According to LDA, hexagonal cadmium monosulfide has a lowest zone-center optical phonon frequency (negative if imaginary) of 41.59 cm⁻¹.